Computed values

At the RPBE level, Al at the Σ7 (111) twist grain boundary in fcc Cu (0.86 solute atoms per nm²) (remark: the same calculation in r2SCAN missed its lab check) shows a segregation energy from its most stable site in bulk Cu (negative if bound) (most stable site) of -0.05 eV.